## Cd4BeS5 (I-4)
the Bethe-Salpeter equation for an X-ray absorption spectrum (on r2SCAN's bands) results
Be K-edge XANES first-peak cross section (BSE): 8.80 Mb

## K$_2$BeF$_4$ (Pnma, #62)
the Bethe-Salpeter equation for an X-ray absorption spectrum (on r2SCAN's bands) results
Be K-edge XANES first-peak cross section (BSE): 9.80 Mb

## Hg$_4$BeSe$_5$ (I$\bar{4}$, #82)
the Bethe-Salpeter equation for an X-ray absorption spectrum (on r2SCAN's bands) results
Be K-edge XANES first-peak cross section (BSE): 7.60 Mb